Crystal, Space group, Method, Energy relative to the composition-weighted average of FrRbK2Cl4 and FrRbK2Br4 in their P2/m forms [meV per atom]
FrRbK2BrCl3, Pm, DFT-HSE06, 1.732